Computed values

LaCu4AsP2 (space group P4/nmm, #129), v_{La} (q = 0) defect, 32 atoms/cell by HISS → density of states N(E) averaged over approximately EF ± 0.4 eV 0.206 states/eV per atom